First-principles data

finite-field PBEsol predicts that those unreacted Si-H bonds that were held in place (5 per cell) around the step SiHCl3(g) → SiHCl2* + Cl* (at two neighbouring top atoms (bare Si and bare Si)) on otherwise H-covered Si(111) (1.2 nm² cell) (remark: not checked against measurements; the product may have lower forms; each bond is taken as a local mode) has a summed infrared intensity of their stretches (after the step, field normal to the surface) of 27 km/mol.